the aqueous cleavage of the Si-N bond of Si(NH2)2(OH)-N(SiH3)2 (a cluster model of silicon nitride) by water (helped by NH3) (3 further explicit waters, etchant at 1 mol/L, associative path) was studied in LC-ωPBE-D3(BJ)/SMD//B3LYP-D4 (remark: this method missed its lab check), where its Gibbs energy of the reactant complex relative to the separated reactants (25 °C) equals 19.1 kJ/mol, its Gibbs energy of the first transition state relative to the separated reactants (Si-O forms and 2 H transfers, 25 °C) equals 53.3 kJ/mol, its Gibbs energy of the intermediate relative to the separated reactants (adduct, 25 °C) equals 8.3 kJ/mol, its Gibbs energy of the second transition state relative to the separated reactants (Si-N breaks, 25 °C) equals 77.3 kJ/mol and its Gibbs energy of the product complex relative to the separated reactants (25 °C) equals -17.3 kJ/mol.
the aqueous cleavage of the Si-Sb bond of Si(OH)3-SbH2 (a cluster model of antimony-doped silicon) by HF2⁻ (3 further explicit waters, etchant at 1 mol/L, associative path) was studied in ωB97M-V/SMD//B3LYP-D4 (remark: this method missed its lab check), where its Gibbs energy of the reactant complex relative to the separated reactants (25 °C) equals 11.0 kJ/mol, its Gibbs energy of the first transition state relative to the separated reactants (Si-F forms, 25 °C) equals 53.2 kJ/mol, its Gibbs energy of the first intermediate relative to the separated reactants (adduct, 25 °C) equals 31.9 kJ/mol, its Gibbs energy of the second intermediate relative to the separated reactants (with the bond broken and a new group on the center, 25 °C) equals -9.8 kJ/mol, its Gibbs energy of the third transition state relative to the separated reactants (H transfer, 25 °C) equals 6.5 kJ/mol and its Gibbs energy of the product complex relative to the separated reactants (25 °C) equals -85.7 kJ/mol.
Si–Si bond oxidation by ClO⁻ in water at a SiF2-Si edge site of the H-capped Si10 cage cluster modeling Si(100) (3 further explicit waters, etchant at 1 mol/L, one-step oxidation) was studied in ωB97M-V/SMD//B3LYP-D4 (remark: this method missed its lab check), where its Gibbs energy of the reactant complex relative to the separated reactants (25 °C) equals 32.7 kJ/mol and its Gibbs energy of the product complex relative to the separated reactants (25 °C) equals -468.8 kJ/mol.
the attack of water that breaks the Si–Si bond of the SiGe cluster model SiF3-Si(GeH3)3 in the aqueous phase (3 further explicit waters, in pure water, associative path) was studied in r2SCAN-D4/SMD//B3LYP-D4 (remark: this method missed its lab check), where its Gibbs energy of the reactant complex relative to the separated reactants (25 °C) equals 25.0 kJ/mol, its Gibbs energy of the first transition state relative to the separated reactants (Si-O forms and H transfer, 25 °C) equals 52.4 kJ/mol, its Gibbs energy of the first intermediate relative to the separated reactants (adduct, 25 °C) equals 11.5 kJ/mol, its Gibbs energy of the second transition state relative to the separated reactants (Si-Si breaks, 25 °C) equals 69.7 kJ/mol, its Gibbs energy of the second intermediate relative to the separated reactants (with the bond broken and a new group on the center, 25 °C) equals 60.2 kJ/mol and its Gibbs energy of the product complex relative to the separated reactants (25 °C) equals -77.8 kJ/mol.
Within PBE0-D3(BJ)/SMD//B3LYP-D4, the cleavage of the Si–N bond in the silicon nitride model cluster SiH(OH)2-NHSiH3 by aqueous HF2⁻ in the presence of NH4⁺ (3 further explicit waters, etchant at 1 mol/L, its parts already together, associative path) (remark: this method missed its lab check) is found to have a Gibbs energy of the reactant complex relative to the separated reactants (25 °C) of 6.6 kJ/mol, a Gibbs energy of the first transition state relative to the separated reactants (Si-F forms, 25 °C) of 41.2 kJ/mol, a Gibbs energy of the first intermediate relative to the separated reactants (adduct, 25 °C) of 29.1 kJ/mol, a Gibbs energy of the second transition state relative to the separated reactants (H transfer, 25 °C) of 44.0 kJ/mol, a Gibbs energy of the second intermediate relative to the separated reactants (adduct, 25 °C) of 1.1 kJ/mol and a Gibbs energy of the third transition state relative to the separated reactants (Si-N breaks, 25 °C) of 11.3 kJ/mol.
the aqueous reaction of water with the SiO2 model cluster Si(OSiH3)F2-OSiH3 that breaks the Si–O bond (1 further explicit water, in pure water, associative path) was studied in ωB97M-V/C-PCM//B3LYP-D4 (remark: this method missed its lab check), where its Gibbs energy of the reactant complex relative to the separated reactants (25 °C) equals 20.2 kJ/mol, its Gibbs energy of the first transition state relative to the separated reactants (Si-O forms, 25 °C) equals 36.2 kJ/mol, its Gibbs energy of the first intermediate relative to the separated reactants (adduct, 25 °C) equals 35.2 kJ/mol, its Gibbs energy of the second transition state relative to the separated reactants (2 H transfers, 25 °C) equals 78.2 kJ/mol, its Gibbs energy of the second intermediate relative to the separated reactants (adduct, 25 °C) equals 46.7 kJ/mol and its Gibbs energy of the third transition state relative to the separated reactants (Si-O breaks, 25 °C) equals 45.3 kJ/mol.
Within ωB97M-V/C-PCM//B3LYP-D4, the aqueous cleavage of the Ge-Ge bond of Ge(GeH3)(OH)2-GeH3 (a cluster model of germanium) by HF (2 further explicit waters, etchant at 1 mol/L, direct path with no adduct) (remark: this method missed its lab check) is found to have a Gibbs energy of the reactant complex relative to the separated reactants (25 °C) of 16.7 kJ/mol, a Gibbs energy of the first transition state relative to the separated reactants (Ge-F forms, Ge-Ge breaks and 2 H transfers, 25 °C) of 149.8 kJ/mol, a Gibbs energy of the intermediate relative to the separated reactants (with the bond broken and a new group on the center, 25 °C) of 138.5 kJ/mol and a Gibbs energy of the product complex relative to the separated reactants (25 °C) of 1.5 kJ/mol.
Within LC-ωPBE-D3(BJ)/SMD//B3LYP-D4, the aqueous cleavage of the Si-O bond of SiH(SiH3)2-OH (a cluster model of silicon) by acid hydrolysis with H3O⁺ (3 further explicit waters, etchant at 1 mol/L, associative path) (remark: this method missed its lab check; probably too high, as the hydronium must stay beside the bond) is found to have a Gibbs energy of the reactant complex relative to the separated reactants (25 °C) of 28.8 kJ/mol, a Gibbs energy of the first transition state relative to the separated reactants (Si-O forms and H transfer, 25 °C) of 54.6 kJ/mol, a Gibbs energy of the intermediate relative to the separated reactants (adduct, 25 °C) of 43.6 kJ/mol, a Gibbs energy of the second transition state relative to the separated reactants (Si-O breaks and H transfer, 25 °C) of 53.9 kJ/mol and a Gibbs energy of the product complex relative to the separated reactants (25 °C) of 30.4 kJ/mol.